Calculated properties

1. wurtzite AlN with Li on 8.33% of the cation sites and Ti on 16.7% of the cation sites, stress-free, one quasi-random Al36Ti8Li4N48 cell: HSE06 hybrid DFT static permittivity perpendicular to c (at fixed strain) 9.31, static permittivity along c (at fixed strain) 11.48